Q: What does r²SCAN give for AgCuInCl6 in C2?
A: The nearest neighbours (Cu–Cl) is 2.29 Å, the nearest neighbours (In–Cl) is 2.49 Å and the nearest neighbours (Ag–Cl) is 2.67 Å.

Task: estimate the r²SCAN result for Mn(BH4)2 (manganese borohydride) in I41/acd.
Answer: nearest neighbours (B–H) 1.22 Å and nearest neighbours (Mn–H) 2.02 Å

Q: What does r²SCAN give for Hf3Ga in Cmcm?
A: The nearest neighbours (Hf–Ga) is 2.81 Å.

Task: estimate the r²SCAN result for SmZn2Al2 in I4/mmm.
Answer: nearest neighbours (Zn–Zn) 2.40 Å, nearest neighbours (Zn–Al) 2.56 Å and nearest neighbours (Sm–Zn) 3.16 Å

Q: What does r²SCAN give for MgSnSi4O10 in P4/ncc?
A: The nearest neighbours (Si–O) is 1.61 Å, the nearest neighbours (Mg–O) is 2.06 Å and the nearest neighbours (Sn–O) is 2.34 Å.

Q: What does r2SCAN+rVV10 give for C28H30N4O2S2 in P-1?
A: The nearest neighbours (H–N) is 1.03 Å, the nearest neighbours (C–H) is 1.08 Å, the nearest neighbours (C–O) is 1.24 Å, the nearest neighbours (C–N) is 1.34 Å, the nearest neighbours (C–C) is 1.39 Å and the nearest neighbours (C–S) is 1.66 Å.

Task: estimate the r²SCAN result for Rb2BaSnO4 in I-4.
Answer: nearest neighbours (Sn–O) 1.97 Å, nearest neighbours (Ba–O) 2.52 Å and nearest neighbours (Rb–O) 2.77 Å

Q: What does r²SCAN give for La3Zn2As6 in C2/m?
A: The nearest neighbours (Zn–As) is 2.46 Å, the nearest neighbours (As–As) is 2.87 Å and the nearest neighbours (La–As) is 3.08 Å.

Q: What does r2SCAN+rVV10 give for C16H16N4 in P-1?
A: The nearest neighbours (H–N) is 1.01 Å, the nearest neighbours (C–H) is 1.09 Å, the nearest neighbours (C–N) is 1.15 Å and the nearest neighbours (C–C) is 1.34 Å.

Q: What does r²SCAN give for Sc2Pd3Au4 in C2/m?
A: The nearest neighbours (Sc–Pd) is 2.79 Å, the nearest neighbours (Pd–Au) is 2.84 Å and the nearest neighbours (Au–Au) is 2.85 Å.

Task: estimate the r2SCAN+rVV10 result for La2SbP in P4/mmm.
Answer: nearest neighbours (La–P) 3.15 Å and nearest neighbours (La–Sb) 3.15 Å

Q: What does r²SCAN give for Ca3Cu8Ag in R3m?
A: The nearest neighbours (Cu–Cu) is 2.53 Å, the nearest neighbours (Ca–Cu) is 2.87 Å and the nearest neighbours (Cu–Ag) is 2.90 Å.

Task: estimate the r²SCAN result for MgTi3N in Pm-3m.
Answer: nearest neighbours (Ti–N) 2.09 Å and nearest neighbours (Mg–Ti) 2.95 Å

Task: estimate the r²SCAN result for Ba3Pd3Sn2 in Pnma.
Answer: nearest neighbours (Pd–Sn) 2.65 Å and nearest neighbours (Ba–Pd) 3.05 Å

Task: estimate the r²SCAN result for Sr6Ag5In in Immm.
Answer: nearest neighbours (Sr–Ag) 3.36 Å and nearest neighbours (Sr–In) 3.42 Å

Task: estimate the r²SCAN result for TlHPO3 in P21/c.
Answer: nearest neighbours (H–O) 1.02 Å, nearest neighbours (P–O) 1.51 Å and nearest neighbours (Tl–O) 2.76 Å